Simulation summary

Within HSE06, β-gallium nitride is found to have a theoretical bandgap energy of 3.00 eV. Measurements on GaN (F-43m) find a band gap of 3.3 eV (zincblende, 0 K, direct). Be2Hg2STe3 (space group Pmm2) (-3% biaxial (001) strain at constant perpendicular cell length) was studied in evGW0@r2SCAN, where its theoretical bandgap energy equals 1.20 eV.